Simulation summary

| crystal | system | theory | remark | result |
|---|---|---|---|---|
| one HF molecule + free-standing holey graphene (ten-atom vacancy of two fused rings, 8 rim atoms each decorated with a single H) | - | rev-vdW-DF2 on r2SCAN+rVV10 geometries | r2SCAN+rVV10 missed its lab check on the few such cases measured; partly strain, at r2SCAN+rVV10's lattice constant; only a gas that has settled in a well meets a barrier | energy relative to the free gas (at the transition state for passing through) -0.010 eV |
| one H2O molecule on free-standing monolayer 1H-MoS2 with two S vacancies, one in each face and as close as they can be | - | r2SCAN+rVV10 | r2SCAN+rVV10 missed its lab check on the few such cases measured; one such state, which may not be the lowest | energy relative to the free gas (dissociated and chemisorbed) -1.95 eV |
| one Ar atom on free-standing monolayer h-BN with a four-atom hole (one N and its three neighbours) whose 6 rim atoms are replaced by O | - | r2SCAN+rVV10 | r2SCAN+rVV10 missed its lab check on the few such cases measured | energy relative to the free gas (at the transition state for passing through) 1.28 eV; adsorption energy (in its physisorption well, negative if bound) -0.132 eV; barrier to pass through the sheet from its physisorption well 1.41 eV |
| one CO molecule on free-standing monolayer h-BN with a ten-atom hole (two fused rings) whose 8 rim atoms each carry one H | the relaxed defect's two sides differ, and one is called the upper | r2SCAN+rVV10 | r2SCAN+rVV10 missed its lab check on the few such cases measured | energy relative to the free gas (at the transition state for passing through) 0.168 eV; adsorption energy (in its physisorption well on the upper side, negative if bound) -0.140 eV; barrier to pass through the sheet from its physisorption well on the upper side 0.31 eV |
| one Xe atom on free-standing graphene with a six-atom hole (one ring) whose 6 rim atoms each carry one H | - | rev-vdW-DF2 on r2SCAN+rVV10 geometries | r2SCAN+rVV10 missed its lab check on the few such cases measured; partly strain, at r2SCAN+rVV10's lattice constant | energy relative to the free gas (at the transition state for passing through) 3.88 eV; barrier to pass through the sheet from its physisorption well 4.06 eV |
| one Xe atom on free-standing monolayer h-BN with a triangular nine-atom hole (six B and three N) whose 9 rim atoms each carry one H | - | RPBE-D3(0) on r2SCAN+rVV10 geometries | r2SCAN+rVV10 missed its lab check on the few such cases measured; partly strain, at r2SCAN+rVV10's lattice constant | energy relative to the free gas (at the transition state for passing through) 0.34 eV; barrier to pass through the sheet from its physisorption well 0.54 eV |
| one Ar atom on free-standing graphene with a single C vacancy | - | RPBE-D3(0) on r2SCAN+rVV10 geometries | r2SCAN+rVV10 missed its lab check on the few such cases measured; partly strain, at r2SCAN+rVV10's lattice constant | energy relative to the free gas (at the transition state for passing through) 9.16 eV; barrier to pass through the sheet from its physisorption well 9.24 eV |